DFT results

Task: estimate the DFT-r2SCAN result for Sc5Sb4Se (Immm).
Answer: density 5.37 g/cm³, energy above competing phases 10 meV/atom, cohesive energy 4.54 eV/atom and states at Fermi level 0.26 per eV per atom

Task: estimate the DFT-r2SCAN result for AgCaGe (Pnma, No. 62).
Answer: shear modulus 35 GPa and Young's modulus 90 GPa

Task: estimate the DFT-r2SCAN result for the Mn2O6Sn (110) surface (Pbcn, No. 60).
Answer: surface energy 1.4 J/m2

Task: estimate the DFT-r2SCAN result for Al3FeMnSi (Amm2, No. 38) (remark: the magnetic order is undecided).
Answer: largest atomic moment 0.10 μB, magnetisation 0.00 T and lead of parallel spins over the best other order 0.0 meV per magnetic atom

Task: estimate the r²SCAN+U result for KPb2V3O12 (R-3c).
Answer: calculated least direct gap 2.37 eV

Q: What does r²SCAN+rVV10 give for Ba2F6Hf2K2MgO5 (P4/nmm, No. 129)?
A: The density is 5.91 g/cm³, the energy above competing phases is 32 meV/atom and the cohesive energy is 5.97 eV/atom.

Task: estimate the DFT-r2SCAN result for hydrogen at an interstitial site (H_i) in Ca6Cu22Mg (Fm-3m, No. 225).
Answer: binding energy of one added H atom 0.97 eV, volume that one added H atom takes up -4.9 Å³ and change of the cell's net moment with one H atom added 0.00 μB

Task: estimate the r²SCAN+rVV10 result for alpha-cristobalite O2Si (P41212, No. 92).
Answer: shear modulus 42 GPa and Young's modulus 71 GPa
In experiments on it, the shear modulus is 39.1 GPa (low cristobalite) and the Young's modulus is 65.2 GPa (low cristobalite).